Calculated properties

- CaMnTi(PO4)3 (Cc, no. 9): r2SCAN+U first-neighbor distance r(P–O) 1.50 Å, first-neighbor distance r(Mn–O) 1.86 Å, first-neighbor distance r(Ti–O) 1.88 Å, first-neighbor distance r(Ca–O) 2.31 Å
- Sc4NiCu (F-43m): r2SCAN first-neighbor distance r(Sc–Ni) 2.61 Å, NN Cu–Cu separation 2.70 Å, first-neighbor distance r(Sc–Cu) 2.84 Å
- YSc5Ni6 (Cmmm, no. 65): r2SCAN first-neighbor distance r(Sc–Ni) 2.68 Å, first-neighbor distance r(Y–Ni) 2.82 Å
- Sr2PtIn (Amm2, no. 38): r2SCAN first-neighbor distance r(Pt–In) 2.71 Å, first-neighbor distance r(Sr–In) 3.30 Å, first-neighbor distance r(Sr–Pt) 3.35 Å
- La4Bi2S9 (Pnma, no. 62): r2SCAN+rVV10 first-neighbor distance r(Bi–S) 2.68 Å, first-neighbor distance r(La–S) 2.81 Å
- Ag7Au2Al2 (C2/m): r2SCAN first-neighbor distance r(Ag–Al) 2.65 Å, first-neighbor distance r(Au–Al) 2.66 Å, NN Ag–Ag separation 2.83 Å
- Mg3Ag2Al (P4/mmm, no. 123): r2SCAN first-neighbor distance r(Mg–Ag) 2.83 Å, first-neighbor distance r(Mg–Al) 2.93 Å
- Cs2NaScP2 (Ibam, no. 72): r2SCAN+rVV10 first-neighbor distance r(Sc–P) 2.60 Å, first-neighbor distance r(Na–P) 2.94 Å, first-neighbor distance r(Cs–Na) 3.66 Å